transition-state theory on HSE06-D3(BJ)//r2SCAN+rVV10 predicts that the etch step (*O)3Si(OH) + HF(g) + NH3(g) → (*O)2SiF(OH) + *OH + NH3(g) (HF breaking the Si-O back bond, with NH3 as the proton's relay) on low quartz SiO2(10-10) with 7.6 vicinal silanols per square nanometre (1.31 nm² cell) (remark: r2SCAN+rVV10 missed its lab check on barriers; a higher saddle may lie on the way; a proton is already shared or passed in the adsorbed state; the products lie above the transition state) has a log10 of the rate constant of crossing the barrier in s⁻¹ (from the adsorbed state, 25 °C) of -19.4, a log10 of the rate constant of crossing the barrier in s⁻¹ (from the adsorbed state, 250 °C) of -5.4 and a log10 of the rate constant of crossing the barrier in s⁻¹ (from the adsorbed state, 600 °C) of 2.1.